First-principles data

[r2SCAN+SOC] GaNiZr(10-10) in P-62m, 11.8 Å slab: density of states within about 0.2 eV of the Fermi level = 0.604 states/eV per atom